DFT results

rev-vdW-DF2 gives an ordered monolayer of the alcohol C12H26O (R-OH → RO* + H*, R = dodecyl, H* on a surface anion) on clean rutile SnO2(110) (remark: not checked against measurements; sensitive to the slab's thickness; a small difference, which magnifies errors; at one density or more, protons moved, so the layer isn't quite the equation's product) a reaction energy per added molecule (on going from 3.11 to 4.66 per nm², negative if favourable) of -1.6 eV.